Calculated properties

Crystal  Symmetry  Functional  Calculated energy band gap [eV]
rhombohedral ordered LaAl0.5Ga0.5O3  R-3, rhombohedral  r²SCAN-L  4.37